DFT results

[rev-vdW-DF2] MgB2GeN4 (space group I-42m), +1.2% uniaxial strain along [100]: calculated energy band gap = 3.05 eV
[v2-sregTM] ordered In₀.₈Ga₀.₂As₀.₂Sb₀.₈ (space group R3m, no. 160), under 3 GPa: density of states within about 0.2 eV of the Fermi energy = 0.032 states/eV per atom